With PET-MAD-S 1.6 (machine-learned potential), we obtain for Sn3GeTe4 in R3m (-2.4% uniaxial strain along [11-20]) an average volume per atom of 32.0 Å³ per atom.

With PBE, we obtain for tetragonal W-Al compound WAl3 in I4/mmm (remark: without LO-TO splitting) a maximum zone-center phonon frequency (no LO-TO splitting) of 365 cm-1.

With PW91, we obtain for MnZn3 in Cmmm (remark: not the ground state) a total magnetic moment per atom of 0.65 μB/atom.

Calculations on tetragonal Al2NP in P-4m2 with r2SCAN yield an average volume per atom of 14.7 Å³ per atom.

Calculations on hexagonal vanadium nitride (VN) in P63/mmc (biaxially strained by +1% in the (0001) plane, cell otherwise fixed) with PBEsol yield a frequency of the lowest Γ-point optical mode (negative values denote imaginary frequencies) of 244.6 cm-1.

With GFN1-xTB (tight binding), we obtain for Chevrel phase Mo6InS8 (biaxially strained by -2.25% in the (0001) plane) an average volume per atom of 17.4 Å³ per atom.

With PBE, we obtain for hexagonal Ir-Cu compound IrCu in P-6m2 (biaxially strained by +2.25% in the (0001) plane, cell otherwise fixed) (remark: without LO-TO splitting) a maximum zone-center phonon frequency (no LO-TO splitting) of 221 cm-1.

With PET-OMAD-S (machine-learned potential), we obtain for CuPt-type InGaAs2 (biaxially strained by +0.5% in the (0001) plane) a strain-induced change in total energy of 0.445 meV/atom and an avg. in-plane stress (+ = tension) of 0.579 GPa.

With r²SCAN+rVV10, we obtain for monoclinic TaNb7C4N4 in C2 (biaxially strained by +0.8% in the (001) plane) a computed energy gap of 0.00 eV.

With SCAN, we obtain for rock-salt ZrN a formation energy per atom of -2.00 eV/atom. In the lab, it shows a formation enthalpy of -87 kcal/mol, or -1.89 eV/atom (298 K).

Calculations on tetragonal sodium zinc phosphide (NaZnP) in P4/nmm with GW (G0W0@PBE) yield a computed energy gap of 1.66 eV.

With PBEsol, we obtain for rhombohedral KNbO3 (remark: doubtful) a reciprocal of the direction-averaged inverse hole effective mass of 1.357 m₀.

With LDA, we obtain for rhombohedral tin silicide (SnSi11) in R3 (remark: without LO-TO splitting) a maximum zone-center phonon frequency (no LO-TO splitting) of 505 cm-1.

Calculations on rhombohedral ruthenium bismuth iron oxide (RuBiFe2O6) in R3 with MACE-MPA-0 (machine-learned potential) yield a frequency of the lowest Γ-point optical mode (negative values denote imaginary frequencies) of 101.2 cm-1.

Calculations on orthorhombic Fe-Ni-Pt compound FeNi2Pt in Pmmm with r²SCAN+rVV10 yield a DOS within ~0.2 eV of EF of 0.718 states/eV per atom, an average vF of 3.531 10⁵ m/s, a DOS spin polarization near EF of -58.49 % and a largest atomic spin magnetic moment of 3.163 Bohr magnetons.

With PBE, we obtain for trigonal Ni-Cu-Sn compound Ni5CuSn6 in P-3m1 an average volume per atom of 17.8 Å³ per atom.